DFT results

Nb₂CN (Imm2, No. 44) (+3% biaxial strain in the (010) plane, other dimensions held) was studied in DFT (PBE), where its mean distance to the nearest neighbour equals 2.265 Å, its shortest distance from C to its first shell of neighbours equals 2.276 Å and its longest distance from C to its first shell of neighbours equals 2.319 Å.

Pb₆SeTe₅ (P2/m, No. 10) (+4.5% shear strain between [100] and [001]) was studied in DFT (PBEsol), where its mean distance to the nearest neighbour equals 3.113 Å, its shortest distance from Se to its first shell of neighbours equals 3.028 Å and its longest distance from Se to its first shell of neighbours equals 3.138 Å.

Ti2Pd3 (Cmcm) (+1.2% shear strain between [010] and [001]) was studied in DFT (PBEsol), where its mean distance to the nearest neighbour equals 2.611 Å, its shortest distance from Ti to its first shell of neighbours equals 2.590 Å and its longest distance from Ti to its first shell of neighbours equals 3.122 Å.

Cu2Ni3Sn2 (Cm) (+2.4% biaxial strain in the (100) plane, other dimensions held) was studied in DFT (PBE), where its mean distance to the nearest neighbour equals 2.455 Å, its shortest distance from Sn to its first shell of neighbours equals 2.567 Å and its longest distance from Sn to its first shell of neighbours equals 3.148 Å.

Within rev-vdW-DF2, a nanosheet of Mo₃SSe₂Te₃ is found to have a mean distance to the nearest neighbour of 2.590 Å, a height between the outermost atoms of 17.89 Å, a lattice constant a of 3.354 Å and a mean distance from the Mo site to its 6 nearest neighbours of 2.635 Å.

CsCl (Fm3̄m, No. 225) (on the lattice of RbCl) was studied in r2SCAN meta-GGA, where its mean distance to the nearest neighbour equals 3.307 Å and its mean distance from the Cs site to its 6 nearest neighbours equals 3.307 Å.

Within DFT (PBEsol), Ni2GeSi (P21) (+2% biaxial strain in the (001) plane, other dimensions held) is found to have a mean distance to the nearest neighbour of 2.384 Å, a shortest distance from Si to its first shell of neighbours of 2.353 Å and a longest distance from Si to its first shell of neighbours of 2.931 Å.

Within PBE+D3(BJ), Hf₄S₂Se₃Te₃ (P3m1, No. 156) (+2% uniaxial strain along [1-100], other dimensions held) is found to have a mean distance to the nearest neighbour of 2.676 Å, a shortest distance from Hf to its first shell of neighbours of 2.532 Å and a longest distance from Hf to its first shell of neighbours of 2.890 Å.

Mn4GaAlC4 (C2/m) (on the lattice of Mn4GaAlB4) was studied in DFT (PBE), where its mean distance to the nearest neighbour equals 1.870 Å and its mean distance from the C site to its 2 nearest neighbours equals 1.643 Å.

Within DFT (PBEsol), TiHfGe2Si2 (C2) (on the lattice of TiTaGe2Si2) is found to have a mean distance to the nearest neighbour of 2.577 Å and a mean distance from the Hf site to its 14 nearest neighbours of 2.878 Å.

A sheet of VMoTe4 (on the lattice of WMoTe4) was studied in DFT (PBE), where its mean distance to the nearest neighbour equals 2.721 Å, its height between the outermost atoms equals 4.084 Å and its mean distance from the V site to its 8 nearest neighbours equals 2.769 Å.

Within DFT (PBEsol), anatase TiO₂ (I4₁/amd, No. 141) (+3% shear strain between [110] and [001]) is found to have a mean distance to the nearest neighbour of 1.928 Å, a shortest distance from O to its first shell of neighbours of 1.928 Å and a longest distance from O to its first shell of neighbours of 1.985 Å.

Within DFT (PBEsol), PdIn₃ (Pm3̄m, No. 221) (on the lattice of PdCd3) is found to have a mean distance to the nearest neighbour of 2.939 Å and a mean distance from the In site to its 12 nearest neighbours of 2.939 Å.

Within DFT (PBEsol), L11 NiCu (-3.6% biaxial strain in the (0001) plane, other dimensions held) is found to have a mean distance to the nearest neighbour of 2.388 Å, a shortest distance from Ni to its first shell of neighbours of 2.388 Å and a longest distance from Ni to its first shell of neighbours of 2.461 Å.

Within DFT (PBE), PX-phase PbTiO₃ (+2% uniaxial strain along [110], other dimensions held) is found to have a mean distance to the nearest neighbour of 1.933 Å, a shortest distance from Pb to its first shell of neighbours of 2.256 Å and a longest distance from Pb to its first shell of neighbours of 2.646 Å.

W₂MoGeSi₅ (Cm, No. 8) (+3% biaxial strain in the (001) plane, other dimensions held) was studied in r2SCAN meta-GGA, where its mean distance to the nearest neighbour equals 2.615 Å, its shortest distance from W to its first shell of neighbours equals 2.586 Å and its longest distance from W to its first shell of neighbours equals 2.755 Å.